First-principles data

Task: estimate the r2SCAN ΔSCF on r2SCAN+rVV10 geometries result for a surface O atom (bonded to Zn, and to Hf of the adsorbate; 0.6 Å above the adsorbate-free surface's top heavy atom) beside the adsorbed product of the step O-H* + Hf(NMe2)4 → O-Hf(NMe2)3* + HNMe2 on hydroxyl-terminated wurtzite ZnO(0001) with bridging OH at a surface density of 5.6 nm⁻² (at a coverage of 0.92/nm²) (remark: its lab check passed, but had no case like this; the slab has an unscreened polarization field; the product may have lower forms).
Answer: final-state (screening) part of the O 1s shift (relative to the substrate's own line) 0.13 eV